B2 Ba1 O7 Sb2 [R32], at 300 K / r2SCAN meta-GGA / four-phonon scattering as a percentage of all scattering of heat-carrying phonons 23 / percentage of lattice thermal conductivity from wave-like tunnelling 16